Simulation summary

When SiMe3(NMe2) adsorbed on α-cristobalite SiO2(101) with 4.9 Si-CH3 per nm² (molecular adsorption, coverage 0.61 nm⁻²) is calculated with rev-vdW-DF2//r2SCAN+rVV10 (remark: not checked against measurements), the adsorbate binding energy Eb (more negative = stronger binding) is -0.41 eV. We ran HSE06-D3//r2SCAN+rVV10 on Hf(OEt)4 adsorbed on Si(100)-(2×1), with one Cl on each dimer atom (coverage 0.42 per nm², intact) (remark: not checked against measurements; counts from the monomer, though the vapour can be largely dimers; at best metastable, as a reacted form is lower in r2SCAN+rVV10) and found that its adsorbate binding energy Eb (more negative = stronger binding) is -0.67 eV. We ran RPA+rSE@PBEsol//r2SCAN+rVV10 on AlMe3 adsorbed on bare α-Al2O3(0001) (molecular adsorption, coverage 0.73 nm⁻²) (remark: not checked against measurements; counts from the monomer, though the vapour can be largely dimers; at best metastable, as a reacted form is lower in r2SCAN+rVV10) and found that its adsorbate binding energy Eb (more negative = stronger binding) is -3.60 eV. We ran rev-vdW-DF2//r2SCAN+rVV10 on acetone adsorbed on bare monoclinic HfO2(-111) (molecular adsorption, coverage 0.76 nm⁻²) (remark: a bond of the surface opens) and found that its adsorbate binding energy Eb (more negative = stronger binding) is -1.43 eV. When C₂H₄ on Mo(111) is calculated with r2SCAN+rVV10//rev-vdW-DF2 (remark: the same calculation in rev-vdW-DF2 missed its lab check), the adsorption energy ΔE_ads (exothermic negative) is -1.79 eV and the formation energy relative to CH₄(g) and H₂(g) is 0.82 eV. We ran r2SCAN+rVV10//rev-vdW-DF2 on cyclo[CH2CH2CH2CH2CH2CH2CH2CH2] adsorbed on Cu(111) (remark: the same calculation in rev-vdW-DF2 missed its lab check) and found that its adsorption energy ΔE_ads (exothermic negative) is -0.79 eV and its formation energy relative to CH₄(g) and H₂(g) is 5.39 eV. We ran rev-vdW-DF2 on RuF₅ on Ru(0001) (remark: this method missed its lab check) and found that its adsorption energy ΔE_ads (exothermic negative) is -4.43 eV and its formation energy relative to Ru(s), HF(g) and H₂(g) is -0.03 eV. When acetylacetone (enol) adsorbed on β-Si3N4(0001) with 6.0 NH2 and 6.0 NH per nm² (molecular adsorption, coverage 0.67 nm⁻²) is calculated with ωB97M-V//r2SCAN+rVV10 (remark: not checked against measurements; at best metastable, as a reacted form is lower in r2SCAN+rVV10), the adsorbate binding energy Eb (more negative = stronger binding) is -0.57 eV.